compound  symmetry  case  method  remark  result
PtSSe  P3m1  under 1.5 GPa  optB88-vdW  -  near-Fermi-level density of states (DOS, window half-width ≈ 0.4 eV) 0.229 states/eV per atom
CoHfInPd  P-43m  -  DFT-PBEsol  doubtful  near-Fermi-level density of states (DOS, window half-width ≈ 0.4 eV) 0.661 states/eV per atom; highest spin magnetic moment among all atomic sites 0.937 Bohr magnetons
AgCo3Ti8  P4/mmm  -  DFT (LDA)  -  near-Fermi-level density of states (DOS, window half-width ≈ 0.4 eV) 0.860 states/eV per atom; highest spin magnetic moment among all atomic sites 0.000 Bohr magnetons
Zr5CrN6  C2/m  -  optB86b-vdW  not the ground state  near-Fermi-level density of states (DOS, window half-width ≈ 0.4 eV) 0.391 states/eV per atom; spin polarisation in the vicinity of the Fermi level 8.32 %; highest spin magnetic moment among all atomic sites 2.373 Bohr magnetons
Te4VZr2  P-1  -  DFT-PBEsol  -  near-Fermi-level density of states (DOS, window half-width ≈ 0.4 eV) 0.556 states/eV per atom; highest spin magnetic moment among all atomic sites 1.952 Bohr magnetons
CuGePd2  Pmmn  -  DFT (LDA)  -  near-Fermi-level density of states (DOS, window half-width ≈ 0.4 eV) 0.446 states/eV per atom
CoNi6Si7  P4/mmm  -  DFT-PBEsol  -  near-Fermi-level density of states (DOS, window half-width ≈ 0.4 eV) 0.380 states/eV per atom
BaCaMnCoO5  I4/mmm  +2% uniaxial strain along [001]  DFT-r2SCAN  -  near-Fermi-level density of states (DOS, window half-width ≈ 0.4 eV) 0.220 states/eV per atom; spin polarisation in the vicinity of the Fermi level -56.05 %; highest spin magnetic moment among all atomic sites 3.343 Bohr magnetons; ΔE vs. the undeformed cell 0.771 meV/atom; tension-positive uniaxial stress 2.080 GPa
CuFeGa2Ir2Ti2  I222  -  DFT-r2SCAN  -  near-Fermi-level density of states (DOS, window half-width ≈ 0.4 eV) 0.310 states/eV per atom
Hf2S5Se3Ta2  P3m1  -  DFT (LDA)  -  near-Fermi-level density of states (DOS, window half-width ≈ 0.4 eV) 0.357 states/eV per atom
Re3S4Te4Zr  R3m  -  DFT-HSE06  -  near-Fermi-level density of states (DOS, window half-width ≈ 0.4 eV) 0.286 states/eV per atom
AsLu8PS4  Amm2  -  MS-B86bl  -  near-Fermi-level density of states (DOS, window half-width ≈ 0.4 eV) 0.483 states/eV per atom
CoIrNi2Si8  R-3m  under 6 GPa  optB88-vdW  -  near-Fermi-level density of states (DOS, window half-width ≈ 0.4 eV) 0.201 states/eV per atom
Sn3Si3C8  R3m  at 3 GPa  DFT-r2SCAN  -  near-Fermi-level density of states (DOS, window half-width ≈ 0.4 eV) 0.036 states/eV per atom
Bi2CoFeO8  Cmmm  (100) biaxial strain, ε_∥ = +2.25%, ε_⊥ = 0  DFT-r2SCAN  -  near-Fermi-level density of states (DOS, window half-width ≈ 0.4 eV) 0.242 states/eV per atom; spin polarisation in the vicinity of the Fermi level -19.63 %; highest spin magnetic moment among all atomic sites 2.180 Bohr magnetons; ΔE vs. the undeformed cell 13.72 meV/atom; direction-averaged in-plane stress σ_ip (positive for tension) 8.307 GPa
Nb3S4Se4Ti  P3m1  -  optB88-vdW+SOC  -  near-Fermi-level density of states (DOS, window half-width ≈ 0.4 eV) 0.633 states/eV per atom; highest spin magnetic moment among all atomic sites 0.131 Bohr magnetons; maximum on-site orbital magnetic moment (absolute value) 0.001 Bohr magnetons